Q: What does r²SCAN give for the complex formed by tellurium on a lattice site and nitrogen in an interstitial position in diamond cubic elemental silicon (charge +1, Cs symmetry, local vibrational mode: the 2nd highest of 3)?
A: The KE(defect N)/KE(mode) is 0.64, the squared amplitude of the normalized mass-weighted eigenvector on a Si atom 1.74 Å from the defect N is 0.25, the squared amplitude of the normalized mass-weighted eigenvector on a Si atom 1.76 Å from the defect N is 0.06, the squared amplitude of the normalized mass-weighted eigenvector on a Si atom 1.71 Å from the defect N is 0.04 and the angle between ⟨111⟩ and the displacement of the defect N atom is 27 degrees.

Task: estimate the r²SCAN result for Al on Si's site next to C on O's site in α-quartz SiO2 (space group P3221) (charge +3, C1 symmetry, local vibrational mode: the only one, mainly a stretch of O-C) (remark: its lab check passed, but had no case like this; the structure may be metastable in r2SCAN).
Answer: ¹²C→¹³C isotope shift of the harmonic frequency for the defect's C atom -54.1 1/cm and ¹⁶O → ¹⁸O isotope shift of the harmonic frequency for an O atom 1.12 Å from the defect C atom -53.5 1/cm